Relaxed structures from a DFT study of interstitial O near the interface of Al2O3 on GaN(0001)

They can include metastable forms and reference structures, such as a clean host or a free molecule. Learned potentials proposed many of the starting structures, and made any amorphous part.

A periodic cell (Al52Ga75H4N75O80, charge -1, net moment 1 μB), relaxed in r2SCAN:
286
Lattice="11.4785 0 0 -0.4415 11.47 0 -0.3313 -0.3754 23.6772" pbc="T T T"
N 5.56 3.2 0.01
N 0.747 9.961 0.018
N 2.494 3.947 0.075
N 7.849 5.431 0.07
N 4.748 6.215 0.141
N 0.295 1.585 0.201
N 8.645 2.321 0.181
N 10.895 4.605 0.185
N 6.89 8.543 0.208
N 3.848 9.308 0.188
N 6.471 0.105 0.274
N 1.649 6.951 0.288
N 10.003 7.743 0.294
N 9.118 10.803 0.293
Ga 5.11 1.438 0.67
Ga 2.115 2.132 0.682
Ga 7.323 3.686 0.687
Ga 4.271 4.439 0.736
Ga 2.47 10.564 0.702
Ga 10.397 2.855 0.812
Ga 1.163 5.144 0.799
Ga 9.561 5.925 0.786
Ga 6.548 6.708 0.752
Ga 3.439 7.502 0.781
Ga 0.29 8.252 0.826
Ga 10.94 11.22 0.774
Ga 8.24 0.606 0.898
Ga 8.655 8.992 0.866
Ga 5.59 9.779 0.867
N 5.148 1.389 2.681
N 2.075 2.141 2.672
N 7.366 3.667 2.704
N 4.272 4.44 2.711
N 6.505 6.729 2.735
N 3.406 7.499 2.742
N 2.499 10.563 2.697
N 10.923 11.299 2.738
N 8.248 0.607 2.823
N 10.459 2.878 2.761
N 1.189 5.186 2.753
N 9.591 5.943 2.767
N 0.322 8.258 2.782
N 8.695 9.021 2.814
N 5.599 9.799 2.801
Ga 3.395 0.872 3.336
Ga 5.606 3.162 3.336
Ga 6.462 0.127 3.393
Ga 0.326 1.616 3.366
Ga 8.683 2.409 3.394
Ga 2.517 3.91 3.359
Ga 10.907 4.669 3.392
Ga 7.818 5.441 3.362
Ga 4.739 6.221 3.352
Ga 1.643 6.971 3.383
Ga 10.03 7.731 3.391
Ga 6.928 8.51 3.405
Ga 3.819 9.292 3.371
Ga 0.765 10.039 3.397
Ga 9.156 10.806 3.408
N 6.487 0.133 5.34
N 3.397 0.884 5.305
N 0.325 1.635 5.33
N 5.617 3.177 5.303
N 2.518 3.929 5.324
N 7.825 5.465 5.323
N 4.736 6.241 5.312
N 1.641 6.984 5.341
N 3.834 9.304 5.328
N 0.76 10.051 5.349
N 8.711 2.414 5.351
N 10.918 4.689 5.353
N 10.038 7.751 5.35
N 6.941 8.539 5.354
N 9.162 10.826 5.361
Ga 4.289 4.455 5.933
Ga 8.263 0.627 5.977
Ga 5.155 1.403 5.958
Ga 2.08 2.15 5.983
Ga 10.484 2.907 5.991
Ga 7.381 3.69 5.966
Ga 1.2 5.207 5.992
Ga 9.588 5.97 5.975
Ga 6.507 6.747 5.956
Ga 3.404 7.516 5.955
Ga 0.322 8.266 5.989
Ga 8.722 9.037 5.983
Ga 5.604 9.818 5.964
Ga 2.516 10.581 5.98
Ga 10.927 11.331 6.003
N 8.274 0.631 7.928
N 5.155 1.417 7.904
N 2.08 2.164 7.944
N 7.399 3.702 7.917
N 4.297 4.477 7.877
N 9.592 5.98 7.926
N 6.526 6.777 7.9
N 3.409 7.536 7.903
N 0.332 8.273 7.944
N 8.749 9.051 7.932
N 5.613 9.846 7.911
N 2.515 10.594 7.928
N 10.502 2.912 7.953
N 1.2 5.221 7.964
N -0.531 11.336 7.958
Ga 5.618 3.2 8.517
Ga 4.754 6.267 8.499
Ga 6.96 8.583 8.525
Ga 3.846 9.328 8.546
Ga 6.491 0.169 8.567
Ga 3.406 0.896 8.596
Ga 0.333 1.633 8.642
Ga 8.723 2.413 8.56
Ga 2.556 3.945 8.555
Ga 10.891 4.71 8.596
Ga 7.828 5.495 8.573
Ga 1.662 7.018 8.584
Ga 10.051 7.749 8.595
Ga 0.774 10.044 8.623
Ga 9.178 10.842 8.588
N 5.624 3.236 10.44
N 4.775 6.305 10.417
N 6.47 0.239 10.511
N 3.39 0.907 10.548
N 8.736 2.427 10.498
N 2.594 3.959 10.512
N 7.807 5.517 10.533
N 10.061 7.73 10.543
N 6.975 8.653 10.452
N 3.842 9.357 10.48
N 9.207 10.868 10.528
N 0.336 1.617 10.632
N 10.87 4.723 10.568
N 1.691 7.009 10.563
N 0.791 9.996 10.582
Ga 1.218 5.2 11.027
Ga 7.388 3.701 11.058
Ga 4.372 4.543 11.083
Ga 6.503 6.856 11.093
Ga 3.482 7.572 11.097
Ga 8.764 9.091 11.097
Ga 5.617 9.912 11.077
Ga 8.266 0.643 11.198
Ga 5.13 1.512 11.192
Ga 2.113 2.196 11.213
Ga 10.471 2.911 11.17
Ga 2.529 10.59 11.218
Ga 9.529 6.004 11.297
Ga 0.331 8.215 11.265
Ga -0.521 11.255 11.302
H 8.284 0.555 12.728
O 6.597 7.409 12.841
O 7.33 3.374 12.88
O 4.802 4.806 12.908
O 1.114 5.046 12.858
O 3.894 7.525 12.89
O 9.087 8.969 12.915
O 5.311 10.028 12.883
O 4.76 1.993 12.958
O 1.844 2.46 13.04
O 10.409 3.028 13.1
O 9.047 6.136 13.148
O -0.25 10.74 13.093
O 2.553 10.837 13.085
O 0.234 7.853 13.161
Al 8.155 7.688 13.682
Al 5.628 3.345 13.767
Al 0.532 3.609 13.823
Al 5.3 8.421 13.824
Al 8.74 2.954 13.92
Al 4.055 6.085 13.924
Al 0.859 6.397 13.975
Al 4.149 10.946 13.978
Al 10.578 9.223 14.081
Al 1.138 11.154 14.302
Al 2.906 2.415 14.495
O 8.691 1.367 14.741
O 2.463 6.217 14.764
O 6.977 8.666 14.847
O -0.259 5.248 14.865
Al 9.37 5.773 14.945
O 5.595 0.521 14.994
O 4.16 3.645 14.997
O 4.269 9.463 14.992
O 5.11 6.888 15.052
O 9.655 7.665 15.088
O 3.124 0.742 15.168
O 0.46 0.79 15.22
O 6.699 3.034 15.234
O 9.003 4.061 15.214
O 0.713 9.625 15.188
O 9.447 10.293 15.194
O 1.425 3.143 15.348
Al 10.176 0.544 15.394
Al 7.074 1.221 15.595
O 7.552 5.987 15.648
Al 7.974 9.688 15.938
Al 6.522 7.359 16.129
Al 7.494 4.28 16.338
Al 4.566 0.896 16.5
Al 2.455 6.561 16.51
O 7.304 11.153 16.565
Al 0.664 2.042 16.658
Al 4.377 4.016 16.741
Al -0.133 5.175 16.697
Al 4.095 9.223 16.694
O 10.347 1.548 16.829
O 0.756 6.648 16.808
O 2.616 8.28 16.833
Al 0.97 9.134 16.862
O 9.75 5.914 16.979
Al 9.632 7.683 17.031
O 7.976 8.315 17.071
O 6.204 1.505 17.199
O 3.841 2.41 17.252
O 5.343 8.075 17.332
O 5.951 4.571 17.404
O 3.245 5.266 17.41
O 10.736 9.006 17.378
O 4.061 10.829 17.446
O 0.072 3.639 17.5
O 8.568 3.921 17.804
Al 9.571 2.531 18.047
Al 7.187 0.422 18.087
O 1.562 1.482 18.149
O 1.614 10.002 18.338
O 8.502 1.281 18.783
Al 9.148 5.489 18.782
Al 3.261 2.34 18.927
O 9.731 7.333 19.049
Al 5.083 7.721 19.05
Al 10.23 9.408 19.076
Al 1.505 0.021 19.222
O -0.675 11.132 19.195
Al 5.929 4.675 19.27
O 3.794 8.91 19.335
O 8.634 10.201 19.325
O 5.928 10.889 19.262
Al 0.333 3.577 19.391
O 2.154 3.743 19.38
O 10.887 5.152 19.385
Al 2.941 5.393 19.387
O 1.768 6.768 19.385
Al 4.136 10.738 19.366
O 10.587 2.295 19.502
O 4.671 6.052 19.454
Al 2.006 8.593 19.541
O 3.459 0.663 19.593
Al 9.861 0.584 19.712
O 4.818 3.279 19.651
O 7.586 5.271 19.71
O 0.198 8.71 19.846
Al -0.075 6.844 19.898
O 6.47 8.179 19.93
Al 7.092 9.76 19.898
O 1.571 -0.236 21.062
O 0.482 3.63 21.331
O 3.048 5.148 21.311
O 3.989 10.637 21.337
O 9.282 0.563 21.431
O 2.089 8.695 21.361
O 6.485 1.757 21.456
Al 5.182 2.902 21.498
O 5.863 4.712 21.487
Al 3.122 0.447 21.628
O 3.372 2.3 21.57
O 8.774 3.423 21.56
Al 7.8 5.184 21.621
O 9.602 5.618 21.606
O 9.913 9.212 21.642
O -0.076 7.236 21.683
O 4.789 7.651 21.744
Al 0.347 9.119 21.718
O 7.133 9.845 21.672
Al 2.198 3.655 21.841
O 7.829 7.05 21.822
Al 4.532 5.87 21.932
Al 6.537 8.157 21.915
Al 8.124 1.875 21.957
Al 10.371 4.127 21.982
Al 3.641 9.021 22.001
Al 9.626 7.332 22.076
Al 8.737 10.402 22.137
H 6.179 -0.291 22.928
H -0.056 1.177 22.856
H 1.197 6.631 22.944
N 3.051 0.46 23.65

A periodic cell (Al52Ga75H4N75O80, charge +2, net moment 2 μB), relaxed in r2SCAN:
286
Lattice="11.4785 0 0 -0.4415 11.47 0 -0.3313 -0.3754 23.6772" pbc="T T T"
N 0.794 10.114 0.022
N 8.752 2.407 0.09
N 2.525 4.012 0.056
N 10.93 4.799 0.112
N 6.528 0.204 0.222
N 0.319 1.71 0.184
N 4.751 6.269 0.173
N 1.666 7.069 0.245
N 6.95 8.616 0.165
N 3.896 9.371 0.18
N 10.078 7.891 0.3
N 9.165 10.879 0.267
N 7.957 5.928 0.504
Ga 5.092 1.455 0.672
Ga 2.143 2.205 0.691
Ga 7.251 3.408 0.725
Ga 2.533 10.636 0.737
Ga 8.314 0.681 0.849
Ga 10.463 3.016 0.782
Ga 4.296 4.469 0.762
Ga 1.242 5.237 0.788
Ga 3.446 7.59 0.815
Ga 0.374 8.415 0.839
Ga 5.638 9.887 0.828
Ga 10.967 11.355 0.791
Ga 6.358 6.98 0.938
Ga 8.688 9.108 0.908
Ga 9.851 6.129 0.965
N 7.391 3.745 2.644
N 5.176 1.458 2.66
N 2.106 2.216 2.664
N 10.496 2.991 2.725
N 4.3 4.509 2.719
N 1.224 5.274 2.733
N 2.538 10.636 2.702
N 10.949 11.389 2.734
N 8.283 0.705 2.773
N 9.654 6.05 2.847
N 6.492 6.84 2.829
N 3.427 7.576 2.752
N 0.354 8.352 2.772
N 8.719 9.108 2.826
N 5.64 9.879 2.763
Ga 3.422 0.949 3.348
Ga 5.62 3.23 3.348
Ga 6.5 0.208 3.378
Ga 0.352 1.707 3.362
Ga 8.731 2.492 3.385
Ga 2.541 3.983 3.367
Ga 10.967 4.742 3.439
Ga 7.839 5.526 3.362
Ga 4.72 6.283 3.411
Ga 1.663 7.056 3.402
Ga 3.86 9.373 3.38
Ga 0.797 10.135 3.411
Ga 9.182 10.907 3.415
Ga 10.071 7.858 3.454
Ga 6.954 8.629 3.463
N 6.514 0.195 5.319
N 3.42 0.947 5.301
N 0.342 1.702 5.315
N 8.734 2.482 5.327
N 5.642 3.236 5.293
N 2.535 3.992 5.32
N 7.844 5.526 5.306
N 4.746 6.299 5.34
N 1.657 7.051 5.344
N 3.863 9.366 5.325
N 0.78 10.117 5.348
N 10.946 4.753 5.368
N 10.06 7.83 5.379
N 6.964 8.611 5.383
N 9.181 10.896 5.354
Ga 4.308 4.504 5.944
Ga 11.388 -0.073 6.003
Ga 8.282 0.693 5.976
Ga 5.18 1.458 5.955
Ga 2.098 2.209 5.98
Ga 10.505 2.965 5.996
Ga 7.403 3.749 5.965
Ga 1.228 5.271 6.008
Ga 9.607 6.034 5.981
Ga 6.526 6.807 5.964
Ga 3.421 7.583 5.971
Ga 0.349 8.336 6.011
Ga 8.743 9.115 6.012
Ga 5.622 9.889 5.982
Ga 2.54 10.641 5.981
N 8.29 0.674 7.922
N 5.173 1.455 7.894
N 2.093 2.202 7.934
N 10.516 2.953 7.944
N 7.412 3.744 7.906
N 4.314 4.512 7.877
N 9.604 6.024 7.923
N 6.541 6.819 7.9
N 3.423 7.579 7.907
N 8.763 9.1 7.947
N 5.627 9.891 7.918
N 2.529 10.631 7.923
N -0.078 -0.094 7.95
N 1.218 5.264 7.966
N 0.348 8.316 7.952
Ga 5.634 3.233 8.516
Ga 2.572 3.978 8.548
Ga 4.768 6.304 8.497
Ga 6.974 8.622 8.534
Ga 6.51 0.211 8.571
Ga 3.423 0.931 8.584
Ga 0.346 1.668 8.634
Ga 8.737 2.455 8.554
Ga 10.903 4.75 8.588
Ga 7.841 5.532 8.572
Ga 1.677 7.058 8.592
Ga 10.064 7.791 8.6
Ga 3.86 9.368 8.551
Ga 0.787 10.087 8.625
Ga 9.194 10.888 8.599
N 5.63 3.248 10.437
N 4.781 6.322 10.412
N 6.485 0.259 10.513
N 3.398 0.918 10.53
N 8.742 2.453 10.483
N 2.605 3.974 10.497
N 7.812 5.534 10.525
N 10.067 7.754 10.543
N 6.984 8.67 10.458
N 3.853 9.377 10.48
N 9.217 10.891 10.538
N 0.341 1.631 10.615
N 10.876 4.744 10.553
N 1.7 7.029 10.564
N 0.796 10.018 10.58
Ga 1.226 5.214 11.002
Ga 10.478 2.928 11.147
Ga 7.392 3.719 11.054
Ga 4.377 4.559 11.069
Ga 6.507 6.871 11.084
Ga 3.49 7.593 11.094
Ga 8.77 9.114 11.104
Ga 5.628 9.931 11.074
Ga 8.276 0.676 11.193
Ga 5.131 1.521 11.18
Ga 2.118 2.207 11.178
Ga 2.532 10.607 11.209
Ga 9.536 6.021 11.28
Ga 0.336 8.236 11.26
Ga -0.512 11.272 11.317
H 8.315 0.612 12.725
O 1.123 5.014 12.826
O 6.585 7.389 12.844
O 7.32 3.336 12.865
O 4.814 4.788 12.898
O 3.902 7.521 12.886
O 9.079 8.963 12.926
O 5.329 10.022 12.881
O 4.733 1.948 12.958
O 1.837 2.423 13.003
O 10.415 2.993 13.078
O 9.04 6.13 13.128
O 0.228 7.837 13.148
O -0.247 10.703 13.105
O 2.549 10.807 13.077
Al 5.617 3.305 13.736
Al 8.147 7.672 13.667
Al 0.547 3.568 13.776
Al 5.302 8.413 13.808
Al 8.744 2.889 13.877
Al 4.068 6.073 13.898
Al 0.868 6.372 13.92
Al 4.146 10.924 13.953
Al 10.577 9.188 14.076
Al 1.146 11.09 14.317
Al 2.912 2.35 14.43
O 2.463 6.183 14.726
O 8.687 1.326 14.757
O -0.253 5.232 14.822
Al 9.373 5.731 14.894
O 6.97 8.631 14.851
O 5.578 0.473 15.001
O 4.134 3.588 14.952
O 4.26 9.44 14.972
O 5.084 6.864 15.079
O 9.647 7.625 15.088
O 0.472 0.743 15.216
O 3.113 0.694 15.164
O 6.668 2.966 15.208
O 8.975 4.029 15.152
O 0.72 9.558 15.22
O 9.46 10.25 15.226
O 1.424 3.108 15.31
Al 10.189 0.505 15.373
Al 7.056 1.175 15.589
O 7.553 5.959 15.67
Al 7.968 9.654 15.931
Al 6.511 7.331 16.125
Al 7.46 4.226 16.245
Al 4.536 0.84 16.482
Al 2.489 6.518 16.457
Al 0.675 2.013 16.615
Al -0.077 5.143 16.616
O 7.265 11.097 16.565
Al 4.303 3.95 16.671
Al 4.11 9.185 16.66
O 10.363 1.519 16.811
O 0.777 6.656 16.785
O 9.787 5.84 16.941
O 2.668 8.214 16.857
Al 0.977 8.946 16.859
Al 9.607 7.623 16.988
O 7.973 8.291 17.083
O 6.164 1.451 17.21
O 3.805 2.352 17.235
O 5.885 4.519 17.293
O 3.18 5.188 17.387
O 5.362 8.084 17.36
O 10.755 8.89 17.426
O 0.134 3.639 17.486
O 4.007 10.768 17.473
O 8.515 3.823 17.727
Al 9.512 2.435 18.011
Al 7.132 0.349 18.078
O 1.542 1.415 18.131
O 1.549 9.808 18.448
Al 9.091 5.364 18.615
O 8.487 1.167 18.757
Al 3.229 2.283 18.899
O 9.674 7.204 19.008
Al 5.825 4.63 19.085
Al 5.073 7.679 19.055
Al 10.279 9.312 19.089
Al 1.543 -0.055 19.168
Al 2.903 5.321 19.347
O 5.921 10.77 19.269
O -0.625 11.029 19.265
Al 0.309 3.477 19.351
O 2.137 3.67 19.39
O 10.697 4.959 19.448
O 4.618 6.013 19.367
O 1.64 6.635 19.43
O 8.695 10.114 19.383
Al 4.103 10.65 19.364
O 10.558 2.208 19.456
O 3.755 8.81 19.461
O 3.391 0.587 19.6
O 4.786 3.253 19.614
O 7.494 5.218 19.554
Al 1.938 8.438 19.64
Al 9.874 0.499 19.663
Al -0.221 6.673 19.82
Al 7.125 9.646 19.858
O 6.51 8.046 19.955
O 0.099 8.505 20.08
O 1.57 -0.303 21.116
O 6.733 2.133 21.34
O 0.518 3.609 21.312
Al 7.587 5.056 21.338
O 3.037 5.151 21.3
O 3.98 10.628 21.339
O 9.331 0.62 21.4
O 5.783 4.777 21.446
O 3.406 2.283 21.548
Al 5.203 2.936 21.457
O 8.973 3.835 21.472
O 2.03 8.626 21.471
Al 3.148 0.453 21.647
O 10.767 6.314 21.563
O 7.253 9.71 21.637
Al 0.467 9.575 21.745
Al 2.228 3.641 21.821
O 7.98 6.791 21.806
O 4.828 7.632 21.76
O 10.013 9.226 21.753
Al 8.358 2.115 21.862
Al 10.596 4.518 21.878
Al 6.621 8.034 21.89
Al 4.475 5.892 21.971
Al 3.657 9.001 21.99
Al 9.602 7.498 22.146
Al 8.769 10.458 22.119
H -0.035 1.316 22.84
H 6.223 -0.21 22.877
H 1.334 6.729 22.901
O 7.422 4.604 23.302
N 3.056 0.51 23.636
N 5.198 2.832 23.645

A periodic cell (Al52Ga75H4N75O80), relaxed in r2SCAN:
286
Lattice="11.4785 0 0 -0.4415 11.47 0 -0.3313 -0.3754 23.6772" pbc="T T T"
N 0.784 10.098 0.04
N 8.727 2.462 0.121
N 2.523 4.015 0.071
N 10.928 4.787 0.143
N 6.529 0.194 0.238
N 0.322 1.699 0.204
N 4.728 6.278 0.167
N 6.944 8.582 0.157
N 3.89 9.374 0.19
N 1.658 7.065 0.253
N 10.028 7.827 0.302
N 9.148 10.888 0.288
N 7.832 5.535 0.565
Ga 5.145 1.503 0.673
Ga 2.148 2.206 0.701
Ga 2.534 10.641 0.745
Ga 10.453 3.01 0.797
Ga 7.324 3.66 0.802
Ga 4.307 4.477 0.762
Ga 1.216 5.235 0.8
Ga 6.461 6.845 0.85
Ga 3.451 7.585 0.818
Ga 0.329 8.374 0.837
Ga 5.649 9.859 0.831
Ga 10.956 11.345 0.805
Ga 8.301 0.732 0.856
Ga 8.672 9.089 0.9
Ga 9.664 6.043 0.953
N 5.175 1.447 2.67
N 2.105 2.207 2.676
N 10.492 2.975 2.749
N 4.304 4.495 2.728
N 1.224 5.263 2.748
N 2.534 10.627 2.711
N 10.946 11.377 2.748
N 8.284 0.688 2.787
N 7.385 3.692 2.782
N 6.512 6.803 2.79
N 3.426 7.566 2.758
N 0.346 8.337 2.774
N 8.717 9.089 2.824
N 5.641 9.862 2.769
N 9.645 6.028 2.874
Ga 3.424 0.939 3.347
Ga 6.5 0.192 3.377
Ga 0.35 1.698 3.369
Ga 8.73 2.465 3.423
Ga 5.617 3.208 3.379
Ga 2.544 3.979 3.37
Ga 10.958 4.737 3.44
Ga 7.837 5.495 3.39
Ga 4.743 6.276 3.389
Ga 1.662 7.046 3.4
Ga 10.062 7.827 3.445
Ga 6.949 8.585 3.438
Ga 3.861 9.361 3.377
Ga 0.792 10.117 3.408
Ga 9.173 10.884 3.411
N 6.511 0.183 5.327
N 3.417 0.934 5.308
N 0.342 1.688 5.327
N 5.628 3.22 5.33
N 2.533 3.982 5.329
N 7.839 5.515 5.342
N 4.747 6.289 5.335
N 1.655 7.04 5.348
N 3.86 9.355 5.328
N 8.739 2.461 5.369
N 10.944 4.739 5.382
N 10.057 7.816 5.382
N 6.96 8.593 5.374
N 0.777 10.103 5.351
N 9.176 10.88 5.358
Ga 4.304 4.498 5.949
Ga 11.384 -0.089 6
Ga 8.279 0.673 5.987
Ga 5.176 1.441 5.966
Ga 2.098 2.197 5.981
Ga 10.508 2.954 6.008
Ga 7.398 3.733 5.975
Ga 1.224 5.26 6.008
Ga 9.605 6.021 5.985
Ga 6.522 6.796 5.969
Ga 3.421 7.568 5.963
Ga 0.343 8.322 6.007
Ga 8.737 9.096 6.004
Ga 5.624 9.873 5.975
Ga 2.537 10.627 5.978
N 8.282 0.662 7.936
N 5.167 1.444 7.908
N 2.089 2.194 7.94
N 7.405 3.734 7.925
N 4.308 4.508 7.887
N 9.6 6.016 7.933
N 6.534 6.813 7.911
N 3.418 7.571 7.908
N 8.755 9.089 7.947
N 5.623 9.883 7.92
N 2.523 10.622 7.924
N -0.085 -0.104 7.952
N 10.512 2.946 7.96
N 1.212 5.258 7.973
N 0.342 8.307 7.954
Ga 5.625 3.226 8.519
Ga 2.565 3.974 8.545
Ga 4.761 6.3 8.498
Ga 6.966 8.616 8.533
Ga 3.856 9.36 8.545
Ga 6.501 0.201 8.578
Ga 3.416 0.922 8.583
Ga 0.339 1.658 8.63
Ga 8.731 2.445 8.557
Ga 10.898 4.745 8.591
Ga 7.834 5.526 8.572
Ga 1.673 7.053 8.588
Ga 10.058 7.784 8.596
Ga 0.781 10.078 8.618
Ga 9.186 10.876 8.596
N 5.62 3.243 10.448
N 4.774 6.321 10.417
N 6.472 0.257 10.527
N 3.392 0.911 10.533
N 8.737 2.447 10.492
N 2.598 3.97 10.498
N 7.805 5.531 10.533
N 10.06 7.749 10.545
N 6.975 8.668 10.463
N 3.847 9.371 10.479
N 9.207 10.884 10.539
N 0.331 1.621 10.614
N 10.872 4.74 10.563
N 1.694 7.024 10.566
N 0.789 10.011 10.576
Ga 7.387 3.713 11.049
Ga 1.223 5.209 11.003
Ga 10.476 2.922 11.147
Ga 4.37 4.558 11.068
Ga 6.501 6.869 11.085
Ga 3.484 7.589 11.091
Ga 8.763 9.106 11.1
Ga 5.619 9.927 11.079
Ga 8.271 0.667 11.195
Ga 5.117 1.519 11.187
Ga 2.109 2.2 11.161
Ga 2.527 10.597 11.201
Ga 9.531 6.018 11.281
Ga 0.331 8.229 11.254
Ga -0.518 11.261 11.305
H 8.306 0.602 12.727
O 1.131 5.007 12.831
O 6.575 7.391 12.847
O 7.314 3.333 12.865
O 4.812 4.8 12.899
O 3.891 7.527 12.889
O 9.067 8.959 12.925
O 5.308 10.029 12.886
O 4.694 1.975 12.976
O 1.839 2.411 12.985
O 10.422 2.99 13.083
O 9.038 6.133 13.136
O 0.221 7.827 13.148
O -0.257 10.687 13.097
O 2.539 10.798 13.072
Al 5.62 3.324 13.742
Al 8.136 7.67 13.67
Al 0.565 3.553 13.776
Al 5.29 8.421 13.811
Al 8.747 2.898 13.875
Al 4.062 6.08 13.902
Al 0.864 6.366 13.922
Al 4.126 10.935 13.971
Al 10.564 9.178 14.075
Al 1.136 11.077 14.298
Al 2.96 2.338 14.38
O 8.692 1.333 14.75
O 2.458 6.194 14.732
O -0.245 5.232 14.835
O 6.962 8.644 14.849
Al 9.378 5.742 14.907
O 5.595 0.477 14.998
O 4.146 3.602 14.953
O 4.25 9.448 14.981
O 3.146 0.683 15.141
O 8.969 4.04 15.145
O 5.079 6.876 15.077
O 9.647 7.641 15.088
O 0.481 0.739 15.194
O 6.673 2.973 15.208
O 0.713 9.555 15.216
O 9.453 10.258 15.214
O 1.465 3.087 15.287
Al 10.197 0.51 15.359
Al 7.068 1.183 15.59
O 7.539 5.967 15.66
Al 7.965 9.664 15.93
Al 6.505 7.343 16.127
Al 7.46 4.234 16.249
Al 4.55 0.852 16.485
Al 2.477 6.532 16.464
Al 0.7 2.011 16.599
Al -0.084 5.156 16.639
O 7.277 11.111 16.572
Al 4.302 3.963 16.674
Al 4.098 9.202 16.671
O 10.379 1.526 16.785
O 0.764 6.675 16.798
O 9.768 5.853 16.908
O 2.656 8.229 16.851
Al 0.965 8.962 16.866
Al 9.604 7.638 17.006
O 7.964 8.297 17.073
O 6.18 1.465 17.206
O 3.822 2.361 17.238
O 5.887 4.526 17.296
O 3.178 5.202 17.379
O 5.351 8.097 17.352
O 10.74 8.927 17.423
O 0.156 3.627 17.451
O 4.004 10.788 17.475
O 8.534 3.822 17.717
Al 9.555 2.445 18.002
Al 7.157 0.381 18.087
O 1.567 1.391 18.094
O 1.536 9.819 18.449
Al 9.097 5.37 18.595
O 8.521 1.189 18.753
Al 3.26 2.302 18.911
O 9.678 7.223 18.97
Al 5.824 4.656 19.099
Al 5.059 7.707 19.053
Al 10.27 9.329 19.1
Al 1.544 -0.04 19.173
Al 0.324 3.509 19.347
O 10.751 5.004 19.323
O 4.614 6.037 19.349
O 5.918 10.82 19.269
O -0.623 11.037 19.293
O 10.627 2.198 19.419
O 2.146 3.678 19.362
Al 2.908 5.333 19.36
O 1.651 6.654 19.433
O 3.74 8.838 19.438
O 8.688 10.132 19.381
Al 4.105 10.673 19.378
O 7.494 5.271 19.509
O 3.394 0.607 19.609
O 4.788 3.279 19.621
Al 1.931 8.455 19.648
Al 9.889 0.532 19.695
Al -0.224 6.68 19.812
O 6.476 8.117 19.941
Al 7.115 9.7 19.878
O 0.088 8.508 20.084
O 1.579 -0.288 21.13
O 9.067 3.745 21.216
O 6.719 2.095 21.319
O 0.526 3.668 21.297
Al 7.628 5.135 21.299
O 3.044 5.159 21.291
O 3.976 10.633 21.34
O 9.332 0.647 21.419
O 5.801 4.817 21.436
Al 5.24 2.969 21.506
O 10.714 6.285 21.528
O 2.023 8.645 21.472
O 3.418 2.307 21.563
O 7.231 9.769 21.648
Al 3.159 0.474 21.669
O 7.972 6.921 21.694
O 4.812 7.651 21.745
Al 2.228 3.661 21.845
O 10.01 9.245 21.767
Al 0.458 9.591 21.765
Al 8.338 2.185 21.878
Al 10.55 4.485 21.922
Al 6.608 8.081 21.889
Al 4.48 5.905 21.979
Al 3.647 9.012 22.009
Al 9.585 7.5 22.148
Al 8.761 10.486 22.141
H 6.236 -0.212 22.894
H -0.043 1.305 22.86
O 7.96 4.66 22.949
H 1.33 6.715 22.91
N 3.082 0.525 23.651
N 5.27 2.893 23.665
